PET-OMat-S (machine-learned potential) gives monoclinic Pb6S5Se (space group C2/m) (remark: without LO-TO splitting) a highest zone-center phonon of 214 cm⁻¹. DFT-PBEsol gives orthorhombic Pt2In3Al (space group Cmmm) (remark: without LO-TO splitting) a highest zone-center phonon of 259 cm⁻¹. DFT-PBEsol predicts that trigonal SnSi2Ge3 (space group P3m1) (remark: without LO-TO splitting) has a highest zone-center phonon of 392 cm⁻¹. PET-OMat-S (machine-learned potential) gives monoclinic Pd2Ni3 (space group C2/m) (remark: without LO-TO splitting) a highest zone-center phonon of 248 cm⁻¹. DFT-PBE gives rhombohedral MoSiC2 (space group R3m) (remark: without LO-TO splitting) a highest zone-center phonon of 765 cm⁻¹. MACE-MPA-0 (machine-learned potential) predicts that orthorhombic MnFeB2 (space group Pmc2_1) (remark: without LO-TO splitting) has a highest zone-center phonon of 658 cm⁻¹. SevenNet-0+D3(BJ) (machine-learned potential) predicts that monoclinic Sr3Ca2O5 (space group C2/m) (remark: without LO-TO splitting) has a highest zone-center phonon of 422 cm⁻¹. PET-OMat-S (machine-learned potential) predicts that trigonal TaSi3C4 (space group P3m1) (remark: without LO-TO splitting) has a highest zone-center phonon of 844 cm⁻¹. MACE-MPA-0 (machine-learned potential) predicts that rhombohedral HgGaAlO4 (space group R3m) (remark: without LO-TO splitting) has a highest zone-center phonon of 633 cm⁻¹. PET-OMat-S+D3(BJ) (machine-learned potential) gives trigonal InGaSb2 (space group P3m1) (remark: without LO-TO splitting) a highest zone-center phonon of 200 cm⁻¹. DFT-PBEsol predicts that WIrO4 (space group Cmmm) (remark: without LO-TO splitting) has a highest zone-center phonon of 749 cm⁻¹. MACE-MPA-0 (machine-learned potential) predicts that NiAgCu2 (space group P4mm) (remark: without LO-TO splitting) has a highest zone-center phonon of 227 cm⁻¹.